Computed values

Boltzmann equation in r²SCAN predicts that Al2WO6 in P42/mnm, tetragonal (temperature: 300) has a mean lattice thermal conductivity in r2SCAN at 300 K of 14.0 W/(m K), a lattice thermal conductivity in its worst direction at 300 K by the Boltzmann equation in r2SCAN of 12.94 W/(m K), a ratio of the best direction's lattice thermal conductivity to the worst's at 300 K by the Boltzmann equation in r2SCAN of 1.13, a mean width of the phonons, as a share of their frequency, at 300 K by the Boltzmann equation in r2SCAN of 1.43 % and a share of the lattice thermal conductivity that is tunnelling between modes at 300 K by the Boltzmann equation in r2SCAN of 4.19 %.
Boltzmann equation in r²SCAN predicts that CsGe in P-43n, cubic (temperature: 300) has a mean lattice thermal conductivity in r2SCAN at 300 K of 0.32 W/(m K), a lattice thermal conductivity in its worst direction at 300 K by the Boltzmann equation in r2SCAN of 0.32 W/(m K), a ratio of the best direction's lattice thermal conductivity to the worst's at 300 K by the Boltzmann equation in r2SCAN of 1.00, a mean width of the phonons, as a share of their frequency, at 300 K by the Boltzmann equation in r2SCAN of 5.32 % and a share of the lattice thermal conductivity that is tunnelling between modes at 300 K by the Boltzmann equation in r2SCAN of 43.41 %.
Boltzmann equation in r²SCAN gives Li2MgSiO4 (lithium magnesium orthosilicate) in I-4, tetragonal (temperature: 300) a mean lattice thermal conductivity in r2SCAN at 300 K of 17.4 W/(m K), a lattice thermal conductivity in its worst direction at 300 K by the Boltzmann equation in r2SCAN of 15.17 W/(m K), a ratio of the best direction's lattice thermal conductivity to the worst's at 300 K by the Boltzmann equation in r2SCAN of 1.44, a mean width of the phonons, as a share of their frequency, at 300 K by the Boltzmann equation in r2SCAN of 1.04 % and a share of the lattice thermal conductivity that is tunnelling between modes at 300 K by the Boltzmann equation in r2SCAN of 1.78 %.
Boltzmann equation in r²SCAN predicts that NiPtO3 in R3c, rhombohedral (temperature: 300) (remark: without scattering by spins) has a mean lattice thermal conductivity in r2SCAN at 300 K of 41.0 W/(m K), a lattice thermal conductivity in its worst direction at 300 K by the Boltzmann equation in r2SCAN of 39.18 W/(m K) and a ratio of the best direction's lattice thermal conductivity to the worst's at 300 K by the Boltzmann equation in r2SCAN of 1.14.
Boltzmann equation in r²SCAN predicts that ordered Ga0.5Al0.5P in R3m, rhombohedral (temperature: 300) has a mean lattice thermal conductivity in r2SCAN at 300 K of 55.3 W/(m K), a lattice thermal conductivity in its worst direction at 300 K by the Boltzmann equation in r2SCAN of 45.87 W/(m K), a ratio of the best direction's lattice thermal conductivity to the worst's at 300 K by the Boltzmann equation in r2SCAN of 1.31, a mean width of the phonons, as a share of their frequency, at 300 K by the Boltzmann equation in r2SCAN of 0.50 % and a share of the lattice thermal conductivity that is tunnelling between modes at 300 K by the Boltzmann equation in r2SCAN of 0.00 %.
Boltzmann equation in r²SCAN predicts that LaAgZnTeO6 in P21, monoclinic (temperature: 300) has a mean lattice thermal conductivity in r2SCAN at 300 K of 1.77 W/(m K), a lattice thermal conductivity in its worst direction at 300 K by the Boltzmann equation in r2SCAN of 1.46 W/(m K), a ratio of the best direction's lattice thermal conductivity to the worst's at 300 K by the Boltzmann equation in r2SCAN of 1.35, a mean width of the phonons, as a share of their frequency, in r2SCAN at 300 K of 5.1 % and a share of the lattice thermal conductivity that is tunnelling between modes at 300 K by the Boltzmann equation in r2SCAN of 25.36 %.
Boltzmann equation in r²SCAN predicts that K6Mg3As4S13 in R3c, rhombohedral (temperature: 300) has a mean lattice thermal conductivity in r2SCAN at 300 K of 0.45 W/(m K), a lattice thermal conductivity in its worst direction at 300 K by the Boltzmann equation in r2SCAN of 0.43 W/(m K), a ratio of the best direction's lattice thermal conductivity to the worst's at 300 K by the Boltzmann equation in r2SCAN of 1.14, a mean width of the phonons, as a share of their frequency, at 300 K by the Boltzmann equation in r2SCAN of 4.90 % and a share of the lattice thermal conductivity that is tunnelling between modes at 300 K by the Boltzmann equation in r2SCAN of 48.45 %.
Boltzmann equation in r²SCAN gives CsRb5BaSi8O20 in Pm, monoclinic (temperature: 300) a mean lattice thermal conductivity in r2SCAN at 300 K of 0.50 W/(m K), a lattice thermal conductivity in its worst direction at 300 K by the Boltzmann equation in r2SCAN of 0.45 W/(m K), a ratio of the best direction's lattice thermal conductivity to the worst's at 300 K by the Boltzmann equation in r2SCAN of 1.21, a mean width of the phonons, as a share of their frequency, at 300 K by the Boltzmann equation in r2SCAN of 5.80 % and a share of the lattice thermal conductivity that is tunnelling between modes at 300 K by the Boltzmann equation in r2SCAN of 55.00 %.
Boltzmann equation in r²SCAN predicts that π-gadolinium borate in C2/c, monoclinic (temperature: 300) (remark: without scattering by spins) has a mean lattice thermal conductivity in r2SCAN at 300 K of 7.1 W/(m K), a lattice thermal conductivity in its worst direction at 300 K by the Boltzmann equation in r2SCAN of 6.48 W/(m K) and a ratio of the best direction's lattice thermal conductivity to the worst's at 300 K by the Boltzmann equation in r2SCAN of 1.27.
Boltzmann equation in r²SCAN gives LiTaO2 in P63/mmc, hexagonal (temperature: 300) a mean lattice thermal conductivity in r2SCAN at 300 K of 26.7 W/(m K), a lattice thermal conductivity in its worst direction at 300 K by the Boltzmann equation in r2SCAN of 8.07 W/(m K), a ratio of the best direction's lattice thermal conductivity to the worst's at 300 K by the Boltzmann equation in r2SCAN of 4.45, a mean width of the phonons, as a share of their frequency, at 300 K by the Boltzmann equation in r2SCAN of 1.60 % and a share of the lattice thermal conductivity that is tunnelling between modes at 300 K by the Boltzmann equation in r2SCAN of 0.00 %.
Boltzmann equation in r²SCAN gives Cs2ZnTe2 in Ibam, orthorhombic (temperature: 300) a mean lattice thermal conductivity in r2SCAN at 300 K of 0.72 W/(m K), a lattice thermal conductivity in its worst direction at 300 K by the Boltzmann equation in r2SCAN of 0.40 W/(m K), a ratio of the best direction's lattice thermal conductivity to the worst's at 300 K by the Boltzmann equation in r2SCAN of 3.09, a mean width of the phonons, as a share of their frequency, at 300 K by the Boltzmann equation in r2SCAN of 3.64 % and a share of the lattice thermal conductivity that is tunnelling between modes at 300 K by the Boltzmann equation in r2SCAN of 9.28 %.
Boltzmann equation in r²SCAN predicts that Mg3N2 in Ia-3 (temperature: 300) has a mean lattice thermal conductivity in r2SCAN at 300 K of 14.5 W/(m K), a lattice thermal conductivity in its worst direction at 300 K by the Boltzmann equation in r2SCAN of 14.47 W/(m K), a ratio of the best direction's lattice thermal conductivity to the worst's at 300 K by the Boltzmann equation in r2SCAN of 1.00, a mean width of the phonons, as a share of their frequency, at 300 K by the Boltzmann equation in r2SCAN of 1.07 % and a share of the lattice thermal conductivity that is tunnelling between modes at 300 K by the Boltzmann equation in r2SCAN of 7.19 %.